Calculated properties

Q: What does rev-vdW-DF2 give for Al₃Sc(111) slab with Al/Sc termination carrying adsorbed Al(CH₃CH(CH₂)CH₃)?
A: The shortest bond from adsorbate Al to surface Al is 2.58 Å, the length of the Al–C bond in the adsorbed state is 1.99 Å and the r_max(C–C), adsorbate-internal bonds is 1.54 Å.

Task: estimate the rev-vdW-DF2 result for Al(N(CH3)2)3I adsorbed on Al-terminated θ-CuAl2(001).
Answer: shortest bond from adsorbate Al to surface Al 3.04 Å, minimum bond length from adsorbed-species nitrogen to surface aluminum 2.06 Å, max. Al-N bond length (adsorbate) 1.96 Å, length of the C–N bond in the adsorbed state 1.49 Å and length of the Al–I bond in the adsorbed state 2.59 Å

Task: estimate the rev-vdW-DF2 result for AlClI₃ adsorbate on Al-terminated γ-TiAl (110) (remark: a bond is so stretched that an adsorbate may be little more than its pieces).
Answer: shortest bond from adsorbate Al to surface Al 2.74 Å, minimum bond length from adsorbed-species aluminum to surface titanium 2.83 Å, minimum bond length from adsorbed-species chlorine to surface aluminum 2.32 Å, minimum bond length from adsorbed-species chlorine to surface titanium 2.66 Å, minimum bond length from adsorbed-species iodine to surface aluminum 2.80 Å and minimum bond length from adsorbed-species iodine to surface titanium 3.22 Å